Computed values

Crystal; Case; Method; Result
gaseous GeMe(OMe)2⁺; singlet, cation of: dimethoxo(methyl)germanium; ωB97X-D3(BJ); "Hirshfeld charge on the Ge atom 0.81 e; Hirshfeld charge on the methyl ligand 0.17 e; least positive Hirshfeld charge on one methoxo ligand 0.01 e; most positive Hirshfeld charge on one methoxo ligand 0.02 e"
gaseous GeHFCl; name: chlorofluorogermyl radical; ωB97X-D3(BJ); "Hirshfeld charge on the Ge atom 0.41 e; Hirshfeld charge on the H atom -0.02 e; Hirshfeld charge on the F atom -0.24 e; Hirshfeld charge on the Cl atom -0.15 e; Hirshfeld spin population on the Ge atom 0.68; Hirshfeld spin population on the H atom 0.13"
gaseous GeMe2Et⁺; singlet, cation of: ethyldimethylgermanium; ωB97X-D3(BJ); "Hirshfeld charge on the Ge atom 0.71 e; Hirshfeld charge on each methyl ligand 0.08 e; Hirshfeld charge on the ethyl ligand 0.12 e"
gaseous Ge(SiH3)2; name: bis(silyl)germanium; ωB97X-D3(BJ); "Hirshfeld charge on the Ge atom 0.11 e; Hirshfeld charge on each silyl ligand -0.06 e"
gaseous GeF3⁺; singlet, cation of: trifluorogermyl radical; ωB97X-D3(BJ); "Hirshfeld charge on the Ge atom 1.19 e; Hirshfeld charge on each F atom -0.06 e"
gaseous GeH2(NH3); name: amminedihydridogermanium; ωB97X-D3(BJ); "Hirshfeld charge on the Ge atom -0.05 e; Hirshfeld charge on each lone H on the central Ge -0.13 e; Hirshfeld charge on the ammine ligand 0.31 e"
gaseous GeO; name: germanium monoxide; ωB97X-D3(BJ); "Hirshfeld charge on the Ge atom 0.43 e; Hirshfeld charge on the O atom -0.43 e"
gaseous GeHF⁺; doublet, cation of: fluorogermylene; ωB97X-D3(BJ); "Hirshfeld charge on the Ge atom 0.99 e; Hirshfeld charge on the H atom 0.11 e; Hirshfeld charge on the F atom -0.11 e; Hirshfeld spin population on the Ge atom 0.66; Hirshfeld spin population on the H atom 0.25; Hirshfeld spin population on the F atom 0.09"